crystal & symmetry & system & method & result & observed \\
\hline
anti-Ruddlesden-Popper Ba$_4$Sb$_2$O(001) surface & I4/mmm & - & r2SCAN & IP 3.05 eV & - \\
YCuSeS & P3m1 & - & AFQMC on cohesion (with the RPA's size correction) & E$_{coh}$ (AFQMC) 4.954 eV atom⁻¹; correlation share of E$_{coh}$ 35 % & - \\
Li$_2$B$_2$Se$_5$ & C2/c & - & G0W0 from r2SCAN, before the exciton & one-shot GW bandgap before subtracting the exciton binding energy 2.92 eV & - \\
PtSe & P4$_2$/mmc & - & HSE06, with r2SCAN's spin-orbit correction & calculated energy gap of the cell's light-absorbing material 1.07 eV & - \\
HgZn$_3$Te$_4$(230) surface & Pmn2$_1$ & - & r2SCAN & surface formation energy 0.22 J/m² & - \\
CdSb$_2$O$_6$ & P-31m & - & r2SCAN & crystallographic density D$_x$ 6.49 g/cc; energy relative to the most stable decomposition products -47 meV/atom; cohesive energy per atom 4.12 eV atom⁻¹ & - \\
SrCaP$_2$ & P-62m & - & HSE06 & calculated E$_{gap}$ 1.14 eV & - \\
Th2OsSn & P21/m & (100) surface & r2SCAN+rVV10 & vacuum work function 3.79 eV & - \\
KInSe$_2$(211) surface & I-42d & - & r2SCAN+rVV10 & surface formation energy 0.49 J/m² & - \\
Hg$_5$Te$_4$Se & R3m & - & HSE06+D3 & formation energy from the elements -0.20 eV atom⁻¹ & - \\
CaAl2Si2-type BaCd2As2 & P-3m1 & - & mBJ & calculated minimum direct gap minus fundamental gap with the modified Becke–Johnson potential 0.06 eV & - \\
ThBC & P4$_1$22 & - & r2SCAN & B$_0$ 134 GPa & - \\
AgGaTe2 & I-42d & - & HSE06+D3 & formation energy from the elements -0.31 eV atom⁻¹ & formation enthalpy -140.2 kJ/mol \\
Ca$_3$Ni$_2$H$_9$ & P-3m1 & - & r2SCAN & shear modulus G 50 GPa; modulus of elasticity 122 GPa & - \\
Ba$_2$PI & R-3m & - & diffusion Monte Carlo on cohesion (with LDA's fixed nodes, against r2SCAN) & diffusion Monte Carlo correction to the cohesive energy 0.00 eV atom⁻¹ & - \\
Cu$_2$InAlS$_4$ & I-4 & - & HSE06 & calculated direct gap E$_g$^dir 2.07 eV; calculated fundamental gap including spin–orbit effects 2.05 eV & - \\